Simulation summary

v2-sregTM gives ScTa2Ru (space group Immm) a density of electronic states g(E) within roughly 0.2 eV on either side of the Fermi level of 0.765 states/eV per atom and an average Fermi velocity of 3.779 10⁵ m/s.
HSE12s gives the (010) surface of ZrTi2Nb6 (space group C2/m) (9.2 Å film) a theoretical energy band gap of 0.00 eV.
HISS gives the (11-20) surface of La3Bi2S (space group P-3m1) (8.9 Å film) a theoretical energy band gap of 0.00 eV.
PET-OMat-S (machine-learned potential) gives Pd3Au3Ag (space group P6_3/m) a bulk modulus B of 138 GPa.
r2SCAN+SOC predicts that TaW3Mo8 (space group Immm) has a density of electronic states g(E) within roughly 0.4 eV on either side of the Fermi level of 0.488 states/eV per atom.
LDA predicts that a KTlCl2(110) slab (space group Fm-3m) (5.3 Å thin film) has a theoretical minimum direct band gap of 3.908 eV.
PBEsol predicts that a manganese atom occupying a tungsten lattice site (Mn_W) in BaW2O6 (space group C2/m) (1 in every 8 substituted) has a density of electronic states g(E) within roughly 0.4 eV on either side of the Fermi level of 0.178 states/eV per atom, a spin polarisation of the electronic states near the Fermi level of 17.54 %, a cell spin magnetic moment of 4.997 μ_B and a largest single-site spin moment (m_max) of 3.897 μ_B.
PBEsol predicts that PtAuMg2 (space group R-3m) has an atomic volume of 16.8 Å3/atom.
RS-DDH gives an antimony atom occupying a sulfur lattice site (Sb_S) (site 1 of 3) in ordered ZnS0.375Se0.5Te0.125 (space group Pm) (1 in every 6 substituted) a theoretical energy separation between the highest filled and lowest empty states of 0.000 eV.
EAM (force field) predicts that FeCo2Ni2 (space group I4mm) has a bulk modulus B of 164 GPa.
r²SCAN predicts that a neutral vacancy on the rhodium sublattice (V_Rh) (5-fold site) in BaRh6Ge4 (space group P-6m2) (supercell size: 33 atoms) has a density of electronic states g(E) within roughly 0.4 eV on either side of the Fermi level of 0.389 states/eV per atom.
r²SCAN gives the (001) surface of LaNiAu2 (space group Cmcm) (7.5 Å film) a nearest-neighbor distance averaged over all atoms of 2.624 Å, a z_max − z_min of the slab's atomic positions of 6.395 Å and a shortest interatomic distance d_min of 2.568 Å.